DFT results

* Fe3Al (space group Fm-3m): PBEsol+DMFT largest lasting moment of a d shell in the paramagnet 2.208 μB, largest instantaneous moment of a d shell 2.537 μB
* Rb₂VCl₃F (space group Immm, no. 71): PBEsol+DMFT (remark: not the ground state) largest lasting moment of a d shell in the paramagnet 2.969 μB, largest instantaneous moment of a d shell 3.021 μB
* Sr2VN3 (space group C2/c), (001) surface, 6.1 Å film: PBEsol+DMFT largest lasting moment of a d shell in the paramagnet 0.052 μB, largest instantaneous moment of a d shell 1.606 μB
* B2 CoSi, Nb on the Co site, 12.5% Nb substitution: PBEsol+DMFT largest lasting moment of a d shell in the paramagnet 0.253 μB, largest instantaneous moment of a d shell 1.687 μB
* ordered TiMnRhGa₀.₅Al₀.₅ (space group P4̄m2, no. 115): PBEsol+DMFT largest lasting moment of a d shell in the paramagnet 1.481 μB, largest instantaneous moment of a d shell 2.323 μB
* TiHg (space group P4/mmm, no. 123), (101) slab, 14.4 Å thick film: PBEsol+DMFT largest lasting moment of a d shell in the paramagnet 0.933 μB, largest instantaneous moment of a d shell 1.940 μB, mass enhancement of the quasiparticles 1.758
* SrFe₂P₄ (space group I4/mmm, no. 139), Zn on the Fe site, on 1 of 8 sublattice sites: PBEsol+DMFT largest lasting moment of a d shell in the paramagnet 0.570 μB, largest instantaneous moment of a d shell 1.730 μB
* TaNbCo4 (space group P-6m2), neutral Co vacancy (site 3 of 3), 36-atom cell: PBEsol+DMFT largest lasting moment of a d shell in the paramagnet 0.442 μB, largest instantaneous moment of a d shell 1.763 μB
* MnBi₂S₄ (space group C2/m, no. 12), neutral S-on-Mn antisite defect (site 1 of 2), simulation box of 28 atoms: PBEsol+DMFT (remark: not the ground state) largest lasting moment of a d shell in the paramagnet 4.732 μB, largest instantaneous moment of a d shell 4.761 μB
* FePt₅ (space group P6̄2m, no. 189), (101̄0) slab, 8.2 Å thick film: PBEsol+DMFT largest lasting moment of a d shell in the paramagnet 2.949 μB, largest instantaneous moment of a d shell 3.083 μB
* TiVO₄ (space group C222₁, no. 20), (110) slab, 9.2 Å thick film: PBEsol+DMFT largest lasting moment of a d shell in the paramagnet 1.899 μB, largest instantaneous moment of a d shell 2.163 μB
* Rb₂NiF₄ (space group I4/mmm, no. 139), Cu on the Ni site, on 1 of 4 sublattice sites: PBEsol+DMFT largest lasting moment of a d shell in the paramagnet 1.931 μB, largest instantaneous moment of a d shell 1.948 μB
* Ti₆IrBi (space group Pm3̄, no. 200): PBEsol+DMFT largest lasting moment of a d shell in the paramagnet 0.184 μB, largest instantaneous moment of a d shell 1.663 μB
* Co₃Pt₄Ni (space group I4/mmm, no. 139), neutral Ni-on-Co antisite defect (next to 4 Ni and 8 Pt), simulation box of 32 atoms: PBEsol+DMFT largest lasting moment of a d shell in the paramagnet 1.548 μB, largest instantaneous moment of a d shell 1.894 μB
* W₂VSnS₈ (space group Cm, no. 8): PBEsol+DMFT largest lasting moment of a d shell in the paramagnet 0.407 μB, largest instantaneous moment of a d shell 1.858 μB
* CoPd2Al3 (space group P4/mmm): PBEsol+DMFT largest lasting moment of a d shell in the paramagnet 0.327 μB, largest instantaneous moment of a d shell 1.352 μB, mass enhancement of the quasiparticles 1.470
* Mn₂Fe₃ (space group P4/mmm, no. 123), Cr on the Mn site (site 1 of 2), 12.5% Cr substitution: PBEsol+DMFT largest lasting moment of a d shell in the paramagnet 2.998 μB, largest instantaneous moment of a d shell 3.342 μB
* spinel ZnGa2O4 (space group Fd-3m), V substituting for Zn, 1 in 4: PBEsol+DMFT largest lasting moment of a d shell in the paramagnet 2.883 μB, largest instantaneous moment of a d shell 2.956 μB
* ScIn₂CrO₆ (space group R3, no. 146), Ga on the In site (site 2 of 2), on 1 of 8 sublattice sites: PBEsol+DMFT largest lasting moment of a d shell in the paramagnet 2.939 μB, largest instantaneous moment of a d shell 3.069 μB
* MoCuAl₄ (space group P4/mmm, no. 123), Co on the Cu site, on 1 of 4 sublattice sites: PBEsol+DMFT largest lasting moment of a d shell in the paramagnet 0.288 μB, largest instantaneous moment of a d shell 1.810 μB
* Li₂CoGeS₄ (space group Pc, no. 7): PBEsol+DMFT largest lasting moment of a d shell in the paramagnet 2.812 μB, largest instantaneous moment of a d shell 2.854 μB
* Pt₃NiAl₄ (space group P4/mmm, no. 123): PBEsol+DMFT largest lasting moment of a d shell in the paramagnet 0.045 μB, largest instantaneous moment of a d shell 0.930 μB, mass enhancement of the quasiparticles 1.049
* MnRu2As (space group Fm-3m): PBEsol+DMFT largest lasting moment of a d shell in the paramagnet 3.498 μB, largest instantaneous moment of a d shell 3.665 μB
* VCo6Ge (space group P4/mmm): PBEsol+DMFT largest lasting moment of a d shell in the paramagnet 0.872 μB, largest instantaneous moment of a d shell 1.878 μB
* Ta2Nb9 (space group C2/m): PBEsol+DMFT largest lasting moment of a d shell in the paramagnet 0.145 μB, largest instantaneous moment of a d shell 1.743 μB, mass enhancement of the quasiparticles 1.099
* Ta₂MoO₆ (space group P4₂/mnm, no. 136), (001) slab, 4.3 Å thick film: PBEsol+DMFT largest lasting moment of a d shell in the paramagnet 1.618 μB, largest instantaneous moment of a d shell 2.088 μB
* Hf₃Ge₂ (space group P4/mbm, no. 127), Co on the Hf site (6-fold site), 8.33% Co substitution: PBEsol+DMFT largest lasting moment of a d shell in the paramagnet 0.291 μB, largest instantaneous moment of a d shell 1.479 μB
* TaCrB₄ (space group P6/mmm, no. 191): PBEsol+DMFT largest lasting moment of a d shell in the paramagnet 0.998 μB, largest instantaneous moment of a d shell 2.128 μB
* Ca4Al5NiO13 (space group P1), close pair: PBEsol+DMFT largest lasting moment of a d shell in the paramagnet 2.683 μB, largest instantaneous moment of a d shell 2.730 μB
* CrRu2 (space group P63/mmc): PBEsol+DMFT largest lasting moment of a d shell in the paramagnet 0.271 μB, largest instantaneous moment of a d shell 2.014 μB, mass enhancement of the quasiparticles 1.263
* fcc Fe (space group Fm3̄m, no. 225), substitutional Al, on 1 of 27 sublattice sites: PBEsol+DMFT largest lasting moment of a d shell in the paramagnet 1.678 μB, largest instantaneous moment of a d shell 2.365 μB
* ZrVN2 (space group P3m1), Nb substituting for Zr (site 1 of 3), 16.7% Nb: PBEsol+DMFT (remark: doubtful: the run may have ended in a false, metastable or unconverged electronic or spin state) largest lasting moment of a d shell in the paramagnet 1.805 μB, largest instantaneous moment of a d shell 2.363 μB